K₂TiH₆ in P-62m by hybrid DFT (HSE06) => frequency of the lowest Γ-point optical mode (negative values denote imaginary frequencies) 82.94 cm^-1